La2PtGe3 (space group Pmm2), strontium substitutional on lanthanum (Sr_La) (next to 8 Ge and 4 Pt), substituted fraction x = 1/8
functional: r2SCAN+SOC
DOS near EF (about ±0.4 eV): 0.396 states/eV per atom

NbCo3C4 (space group Pm-3m)
functional: HSE06 hybrid DFT
DOS near EF (about ±0.4 eV): 0.310 states/eV per atom
Voigt–Reuss–Hill shear modulus: 160.7 GPa
Hill Young's modulus EH: 406.8 GPa
polycrystalline Poisson's ratio ν (Hill average): 0.266
aggregate compressional wave velocity VP: 8.212 km s⁻¹
transverse sound velocity vt of the polycrystalline aggregate: 4.639 km s⁻¹

Ag2TiTe3 (space group Cmc21)
functional: SevenNet-0 (machine-learned potential)
volume per atom: 32.6 Å³ per atom

Fe6PtPdNi2 (space group P4mm), (110) face, 3.7 Å slab
functional: r2SCAN meta-GGA
DOS near EF (about ±0.2 eV): 0.697 states/eV per atom
electron spin polarization in an energy window around EF: -61.47 %
largest on-site spin moment: 3.409 μ_B

Y5CS5 (space group P-1), neutral yttrium vacancy (V_Y) (site 3 of 3), 33-atom simulation cell, with respect to the elemental phases
functional: DFT (PBEsol)
formation energy: 4.74 eV

RhSn2 (space group I4/mcm)
functional: LAK
DOS near EF (about ±0.4 eV): 0.377 states/eV per atom

hexagonal WSi2 (space group P6222), Ti substituting for Si, 1 in 18
functional: r2SCAN+D3(BJ)
energy of substitution: 0.25 eV

Ta2Ru (space group P4/mmm)
functional: r2SCAN-L
remark: doubtful: it includes the strain energy of another functional's geometry
ΔHf: -0.28 eV atom⁻¹